Computed values

Task: estimate the HSE06+D3 result for C10H10F6ClN2P (space group C2/m, No. 12).
Answer: calculated energy band gap 5.49 eV